Relaxed structures from a DFT study of Co substituting for Cu at the Σ5 (310)[001] symmetric tilt grain boundary in θ-CuAl2

They can include metastable forms and reference structures, such as a clean host or a free molecule. Learned potentials proposed many of the starting structures, and made any amorphous part.

A bicrystal and its third vector (Al112CoCu55), relaxed in r2SCAN:
168
Lattice="9.5995 0 -0.0011 -2.3999 9.4891 0.0048 -0.0031 0.0128 26.6768" pbc="T T T"
Cu 1.186 1.056 0
Cu 3.591 1.054 0.001
Cu 5.986 1.054 0.001
Cu 8.391 1.054 0.001
Al -0.01 3.39 0
Al 4.791 3.39 0
Al 2.388 5.22 0.001
Al 7.189 5.224 0
Al 4.79 6.385 0.006
Al 2.384 8.301 0.002
Al 7.185 8.302 0.001
Al -0.011 8.802 1.519
Al 4.788 8.8 1.52
Al 2.391 2.549 1.646
Al 7.189 2.547 1.649
Cu -1.183 4.74 1.987
Cu 1.165 4.739 1.992
Cu 3.617 4.74 1.985
Cu 5.964 4.738 1.988
Al -0.013 0.724 2.25
Al 4.79 0.724 2.248
Al 2.389 6.942 2.27
Al 7.187 6.942 2.27
Al -0.012 3.11 3.516
Al 4.789 3.11 3.514
Al -0.01 6.296 3.623
Al 4.791 6.293 3.622
Cu -1.208 8.554 3.789
Cu 1.185 8.555 3.796
Cu 3.592 8.553 3.792
Cu 5.983 8.554 3.799
Al 2.387 1.297 4.082
Al 7.187 1.296 4.085
Al 2.389 4.502 4.22
Al 7.19 4.502 4.218
Al 2.387 6.933 5.394
Al 7.184 6.93 5.393
Al -0.012 0.59 5.469
Al 4.787 0.596 5.465
Cu 1.189 2.829 5.735
Cu 3.586 2.832 5.727
Cu 5.99 2.833 5.735
Cu 8.386 2.83 5.729
Al -0.009 5.08 6.004
Al 4.786 5.078 6.012
Al -0.012 8.282 6.058
Al 4.786 8.285 6.061
Al 2.389 1.188 7.284
Al 7.179 1.19 7.288
Al 2.385 4.405 7.349
Al 7.187 4.416 7.345
Cu 1.195 6.647 7.644
Cu 5.975 6.639 7.638
Cu -1.211 6.657 7.619
Cu 3.587 6.658 7.624
Al 2.386 8.893 7.876
Al 7.184 8.891 7.877
Al -0.011 2.551 7.964
Al 4.787 2.563 7.96
Al -0.022 4.989 9.132
Al 4.739 4.982 9.212
Al -0.011 8.186 9.266
Al 4.782 8.201 9.267
Cu 1.197 0.947 9.542
Cu 3.584 0.923 9.536
Cu 8.376 0.927 9.547
Cu 5.978 0.958 9.562
Al 7.191 3.189 9.727
Al 2.424 3.225 9.78
Al 7.199 6.38 9.835
Al 2.429 6.325 9.895
Al -0.024 2.525 11.058
Al 4.751 2.611 11.094
Al 2.386 8.767 11.08
Al 7.171 8.766 11.09
Cu 1.174 4.742 11.364
Co 3.561 4.726 11.368
Cu 8.365 4.736 11.38
Cu 6.046 4.754 11.358
Al -0.047 6.936 11.7
Al 4.689 6.876 11.675
Al 2.38 0.625 11.791
Al 7.172 0.703 11.822
Al 2.475 3.116 13.014
Al -0.029 1.189 13.34
Al 4.772 1.166 13.311
Al 4.748 4.453 13.32
Al 2.395 6.055 13.256
Al 7.203 6.106 13.348
Cu -1.232 8.445 13.341
Cu 1.183 8.401 13.331
Cu 3.571 8.447 13.335
Cu 5.965 8.419 13.314
Al 7.096 3.132 13.358
Al -0.011 4.118 13.358
Al 2.381 0.745 14.81
Al 7.166 0.702 14.842
Al -0.022 6.932 14.967
Al 4.762 6.964 14.992
Cu 1.209 4.765 15.311
Cu 6 4.76 15.322
Cu 8.355 4.754 15.312
Cu 3.551 4.771 15.358
Al -0.024 2.555 15.628
Al 4.766 2.563 15.552
Al 2.367 8.787 15.571
Al 7.172 8.777 15.572
Al 2.378 6.399 16.847
Al 7.18 6.387 16.843
Al 7.169 3.206 16.945
Al 2.376 3.216 16.958
Cu 1.183 0.945 17.113
Cu 8.367 0.947 17.116
Cu 3.569 0.959 17.104
Cu 5.972 0.955 17.114
Al -0.026 8.208 17.402
Al 4.773 8.215 17.418
Al -0.022 5.006 17.544
Al 4.781 5.012 17.561
Al -0.021 2.569 18.712
Al 4.775 2.573 18.712
Al 2.371 8.923 18.791
Al 7.178 8.92 18.798
Cu -1.22 6.682 19.061
Cu 1.175 6.681 19.057
Cu 3.578 6.688 19.07
Cu 5.977 6.684 19.061
Al 2.379 4.438 19.339
Al 7.175 4.435 19.328
Al 2.377 1.219 19.378
Al 7.171 1.217 19.38
Al -0.022 8.319 20.622
Al 4.781 8.321 20.624
Al -0.022 5.1 20.675
Al 4.78 5.097 20.671
Cu 1.179 2.854 20.944
Cu 3.576 2.851 20.947
Cu 5.98 2.853 20.945
Cu 8.376 2.853 20.943
Al -0.022 0.616 21.211
Al 4.778 0.616 21.209
Al 2.375 6.959 21.296
Al 7.177 6.958 21.294
Al 2.379 4.522 22.46
Al 7.179 4.524 22.46
Al 2.378 1.323 22.597
Al 7.178 1.323 22.595
Cu -1.216 8.579 22.889
Cu 1.176 8.583 22.885
Cu 3.584 8.58 22.889
Cu 5.975 8.582 22.886
Al -0.017 6.322 23.059
Al 4.783 6.32 23.055
Al -0.021 3.136 23.163
Al 4.78 3.136 23.162
Al 4.781 0.75 24.431
Al -0.019 0.75 24.43
Al 2.379 6.969 24.41
Al 7.18 6.969 24.409
Cu -1.191 4.767 24.691
Cu 1.157 4.764 24.69
Cu 3.609 4.767 24.691
Cu 5.956 4.765 24.69
Al 2.384 2.574 25.031
Al 7.182 2.574 25.032
Al -0.019 8.828 25.16
Al 4.781 8.826 25.161
Al -0.011 6.398 26.675

A bicrystal and its third vector (Al56CoCu27), relaxed in r2SCAN:
84
Lattice="4.7997 0 0.0006 2.3999 9.489 0.0085 0.0031 0.0232 26.6204" pbc="T T T"
Cu 1.195 1.043 0.003
Cu 3.599 1.044 0.004
Al 4.8 3.38 0.003
Al 2.398 5.22 0.005
Al 4.8 6.374 0.012
Al 2.394 8.292 0.006
Al 4.798 8.785 1.518
Al 2.397 2.54 1.648
Cu 3.627 4.731 1.987
Cu 5.974 4.732 1.991
Al 4.798 0.717 2.248
Al 2.398 6.935 2.272
Al 4.802 3.101 3.51
Al 4.799 6.293 3.616
Cu 5.995 8.548 3.8
Cu 3.602 8.551 3.786
Al 2.397 1.291 4.085
Al 2.401 4.509 4.217
Al 2.397 6.932 5.398
Al 4.798 0.597 5.461
Cu 1.202 2.836 5.733
Cu 3.597 2.836 5.718
Al 4.799 5.085 6.007
Al 4.796 8.283 6.057
Al 2.398 1.189 7.272
Al 2.397 4.418 7.338
Cu 3.601 6.667 7.618
Cu 5.997 6.64 7.657
Al 2.401 8.897 7.869
Al 4.801 2.572 7.95
Al 4.743 4.993 9.197
Al 4.802 8.211 9.264
Cu 3.599 0.93 9.516
Cu 1.206 0.992 9.539
Al 2.448 3.233 9.765
Al 2.458 6.355 9.887
Al 4.751 2.608 11.061
Al 2.404 8.792 11.058
Cu 1.233 4.764 11.335
Co 3.584 4.732 11.359
Al 4.7 6.88 11.673
Al 2.403 0.667 11.776
Al 2.426 3.155 13.039
Al 2.451 6.081 13.242
Al 4.797 1.197 13.287
Al 4.778 4.355 13.305
Cu 5.999 8.411 13.279
Cu 3.596 8.477 13.314
Al 2.401 0.779 14.773
Al 4.801 6.971 14.941
Cu 1.243 4.785 15.273
Cu 3.589 4.799 15.327
Al 4.793 2.589 15.54
Al 2.388 8.819 15.53
Al 2.406 6.43 16.803
Al 2.4 3.237 16.913
Cu 1.201 0.985 17.067
Cu 3.592 0.985 17.065
Al 4.799 8.248 17.365
Al 4.817 5.04 17.517
Al 4.8 2.6 18.667
Al 2.398 8.952 18.746
Cu 3.607 6.717 19.022
Cu 6.003 6.714 19.015
Al 2.399 1.244 19.331
Al 2.403 4.468 19.293
Al 4.805 5.12 20.624
Al 4.804 8.348 20.578
Cu 1.204 2.876 20.898
Cu 3.599 2.876 20.901
Al 4.802 0.641 21.166
Al 2.402 6.979 21.249
Al 2.4 4.544 22.415
Al 2.4 1.339 22.549
Cu 3.607 8.598 22.84
Cu 5.998 8.599 22.837
Al 4.804 6.341 23.012
Al 4.805 3.151 23.115
Al 4.804 0.765 24.379
Al 2.4 6.984 24.36
Cu 3.629 4.781 24.64
Cu 5.976 4.781 24.641
Al 2.399 2.589 24.982
Al 4.803 8.831 25.112
